First-principles data

When rhombohedral zinc germanium dinitride [R-3m] is calculated with optB88-vdW, the elastic stiffness constant C$_{13}$ is 84.89 GPa, the elastic stiffness constant C$_{33}$ is 419.9 GPa, the elastic stiffness constant C$_{44}$ is 82.03 GPa, the Poisson's ratio ν$_{H}$ in the Hill approximation is 0.251, the longitudinal sound velocity v$_{l}$ (polycrystalline) is 7.170 km/s and the isotropic aggregate V$_{S}$ is 4.135 km/s.
We ran DFT-PBE on trigonal Mg$_{2}$SrSb$_{2}$ [P-3m1] and found that its electron band mass is 0.30 m_e.
When MoSSe [P3m1] is calculated with PBE+D3(BJ), the volume is 18.5 Å³/atom.
We ran DFT-PBEsol on Sr2HfTiO6 [P4/mmm] and found that its ΔE$_{f}$ is -3.36 eV atom⁻¹.
When trigonal ordered Cd$_{0.25}$Hg$_{0.25}$Zn$_{0.5}$S [P3m1] (-1% biaxial strain in the (0001) plane) is calculated with DFT-PBE, the lowest zone-center optical phonon frequency (negative if imaginary) is 25.62 cm⁻¹.
When Ge2Si5C [Pmm2] is calculated with PET-OMat-S (machine-learned potential), the volume is 18.3 Å³/atom.
We ran DFT-PBE on rhombohedral carborundum [R-3m] and found that its calculated minimum direct band gap is 1.836 eV. In the lab, SiC (3C, F-43m) shows a smallest direct gap of 5.8 eV (X5v-X1c critical point transition, assigned with band calculation, reflectivity).
We ran PET-OMat-S (machine-learned potential) on hexagonal MoNbN$_{2}$ [P-6m2] and found that its ΔE$_{f}$ is -0.62 eV atom⁻¹.
When MgZnTe2 [P-4m2] is calculated with DFT-PBEsol, the static ε$_{r}$ is 9.6.
When zinc monoxide is calculated with PBE+D3(BJ) (remark: doubtful), the average high-frequency dielectric constant is 5.370. In the lab, ZnO (P63mc) shows an electronic permittivity of 3.72 (2H).
When trigonal Mo$_{2}$W$_{2}$TaC$_{5}$ [P3m1] (+1.5% shear strain between [1-100] and [0001]) is calculated with MACE-MPA-0 (machine-learned potential), the energy relative to the unstrained structure is 0.929 meV atom⁻¹ and the shearing stress is 1.887 GPa.
We ran vdW-DF2 on PdCd3 [Pm-3m] (-3% uniaxial strain along [001]) and found that its N(E) within ~0.2 eV of E$_{F}$ is 0.330 states/eV per atom, its average band velocity magnitude at E$_{F}$ is 11.23 10⁵ m/s, its energy relative to the unstrained structure is 1.775 meV atom⁻¹ and its applied uniaxial stress (σ > 0 for tension) is -0.535 GPa.